Computed values

Compound, Space group, System, Method, Remark, Result
Ag2CuTiS4, I-42m, -, WC, "doubtful: the average over energy may be far from the value at the Fermi level itself, and can even change the other way", density of states within about 0.4 eV of the Fermi level 0.540 states/eV per atom
RuRhAl2, Fm-3m, "neutral Rh vacancy, 32-atom cell", r²SCAN-L, -, density of states within about 0.4 eV of the Fermi level 0.374 states/eV per atom
HfCrCN, "P3m1, no. 156", -, r²SCAN+rVV10, -, density of states within about 0.4 eV of the Fermi level 0.217 states/eV per atom; spin polarisation near the Fermi level 51.23 %; largest spin moment on one atom 2.573 μB
In₄Ca₉, "I4/m, no. 87", -, MS-B86bl, -, density of states within about 0.4 eV of the Fermi level 0.782 states/eV per atom
Hf₅C₃Sn₂, "P1̄, no. 2", "neutral point defect v_C (site 1 of 2), 30-atom supercell", DFT (r2SCAN), -, density of states within about 0.4 eV of the Fermi level 0.338 states/eV per atom
RhCu2In, P4/mmm, "Co substituting for Rh, 1 in 8", DFT (PBEsol), -, density of states within about 0.4 eV of the Fermi level 0.339 states/eV per atom
TaW3S5Se3, Pm, "neutral W vacancy (next to 2 S and 4 Se), 24-atom cell", HSE06+D3(BJ), "doubtful: the average over energy may be far from the value at the Fermi level itself, and can even change the other way", density of states within about 0.4 eV of the Fermi level 0.036 states/eV per atom
Co₂FeMn, "I4̄m2, no. 119", -, AM05, -, density of states within about 0.4 eV of the Fermi level 1.714 states/eV per atom; spin polarisation near the Fermi level 10.08 %; largest spin moment on one atom 1.004 μB
HfTi3As2P2, P3m1, -, HSE12, -, density of states within about 0.4 eV of the Fermi level 0.244 states/eV per atom
CaMg2Zn9, C2/m, "Hg substituting for Zn (site 2 of 3), 1 in 27", hybrid DFT (HSE06), -, density of states within about 0.4 eV of the Fermi level 0.250 states/eV per atom
ordered Pd₂ZnSn₀.₅Ge₀.₅, "P4/mmm, no. 123", "point defect Li_Zn (8-fold site), 1-in-8 replacement", DFT (r2SCAN), -, density of states within about 0.4 eV of the Fermi level 0.367 states/eV per atom
Sn₃Cu₄AgNi₈, "Pmmm, no. 47", "point defect Ga_Ni (next to 2 Ag, 4 Cu, 4 Ni and 2 Sn), 1-in-16 replacement", DFT (r2SCAN), -, density of states within about 0.4 eV of the Fermi level 0.470 states/eV per atom
USbTe, P4/nmm, "Hf substituting for U, 1 in 8", DFT (PBEsol), -, density of states within about 0.4 eV of the Fermi level 1.943 states/eV per atom; spin polarisation near the Fermi level 84.92 %; net spin moment of the cell 18.21 μB; largest spin moment on one atom 2.381 μB
AlMo₁₄W, "P4/mmm, no. 123", "neutral point defect v_Mo (site 2 of 5), 32-atom supercell", v2-sregTM, -, density of states within about 0.4 eV of the Fermi level 0.688 states/eV per atom
L12 TaCo3, Pm-3m, "Al substituting for Co, 1 in 24", DFT (PBEsol), -, density of states within about 0.4 eV of the Fermi level 0.994 states/eV per atom
TiNb15, Pm-3m, -, r²SCAN+D3(BJ)-ATM, -, density of states within about 0.4 eV of the Fermi level 1.406 states/eV per atom